[rev-vdW-DF2] dissociation of adsorbed CH₂C(O)CHCHC(CC)CC into adsorbed CH₂C(O)CHCC(CC)CC and H on Ru(101̄1) (remark: this method missed its lab check): reaction barrier measured from the adsorbed reactant = 0.93 eV
[r²SCAN+rVV10//rev-vdW-DF2] the reaction MoCl4* → MoCl3* + Cl* on Mo(110) precovered with 6.2 O per nm², 1.12 nm² cell (remark: the same calculation in rev-vdW-DF2 missed its lab check on clean surfaces' barriers; the layer rearranges into a higher form than its reference, and a lower one may exist; it may split as it lands): reaction barrier measured from the adsorbed reactant = 0.41 eV